Simulation summary

Ba₂F₁₈Zn₇ (space group #2)
functional: r²SCAN
average vibrational frequency of the barium atoms: 89 cm⁻¹
average vibrational frequency of the zinc atoms: 193 cm⁻¹
average vibrational frequency of the fluorine atoms: 278 cm⁻¹

chalcopyrite CdSb₂Sn
functional: r2SCAN+rVV10
average vibrational frequency of the cadmium atoms: 96 cm⁻¹
average vibrational frequency of the tin atoms: 124 cm⁻¹
average vibrational frequency of the antimony atoms: 119 cm⁻¹

Na₃OPS₃ (space group #36)
functional: r²SCAN
average vibrational frequency of the sodium atoms: 156 cm⁻¹
average vibrational frequency of the phosphorus atoms: 468 cm⁻¹
average vibrational frequency of the oxygen atoms: 488 cm⁻¹
average vibrational frequency of the sulfur atoms: 225 cm⁻¹

As₂Br₁₂Cs₅ (space group #166)
functional: r2SCAN+rVV10
average vibrational frequency of the cesium atoms: 53 cm⁻¹
average vibrational frequency of the arsenic atoms: 156 cm⁻¹
average vibrational frequency of the bromine atoms: 89 cm⁻¹

LaMgSn₂ (space group #121)
functional: r²SCAN
average vibrational frequency of the lanthanum atoms: 104 cm⁻¹
average vibrational frequency of the magnesium atoms: 160 cm⁻¹
average vibrational frequency of the tin atoms: 97 cm⁻¹

B₂BaIr₂ (space group #139)
functional: r²SCAN
average vibrational frequency of the barium atoms: 88 cm⁻¹
average vibrational frequency of the iridium atoms: 147 cm⁻¹
average vibrational frequency of the boron atoms: 517 cm⁻¹

As₂CaMn₂ (space group #164)
functional: r²SCAN
average vibrational frequency of the calcium atoms: 166 cm⁻¹
average vibrational frequency of the manganese atoms: 167 cm⁻¹
average vibrational frequency of the arsenic atoms: 158 cm⁻¹

Mg₂MoNbO₆ (space group #146)
functional: r2SCAN+U
average vibrational frequency of the magnesium atoms: 315 cm⁻¹
average vibrational frequency of the niobium atoms: 248 cm⁻¹
average vibrational frequency of the molybdenum atoms: 229 cm⁻¹
average vibrational frequency of the oxygen atoms: 439 cm⁻¹

AsTiZr (space group #139)
functional: r²SCAN
average vibrational frequency of the zirconium atoms: 170 cm⁻¹
average vibrational frequency of the titanium atoms: 240 cm⁻¹
average vibrational frequency of the arsenic atoms: 196 cm⁻¹

chopinite Mg₃O₈P₂
functional: r²SCAN
average vibrational frequency of the magnesium atoms: 316 cm⁻¹
average vibrational frequency of the phosphorus atoms: 652 cm⁻¹
average vibrational frequency of the oxygen atoms: 530 cm⁻¹

Al₂Pd (space group #225)
functional: r²SCAN
average vibrational frequency of the palladium atoms: 135 cm⁻¹
average vibrational frequency of the aluminum atoms: 243 cm⁻¹

Al₉Co₂Sr (space group #191)
functional: r²SCAN
average vibrational frequency of the strontium atoms: 85 cm⁻¹
average vibrational frequency of the cobalt atoms: 244 cm⁻¹
average vibrational frequency of the aluminum atoms: 267 cm⁻¹